Computed values

GeBi2Te4 (R-3m), sheet, 1 layer by r2SCAN+rVV10 -> cleavage energy 0.30 J/m2
In1 Te1 (P63/mmc, hexagonal), two-dimensional structure, 3-layer slab by PET-OMat-S+D3(BJ) (machine-learned potential) -> cleavage energy 0.31 J/m2